r2SCAN+SOC predicts that BaO₃Pd (space group C2/m) has a computed smallest direct gap of 2.033 eV.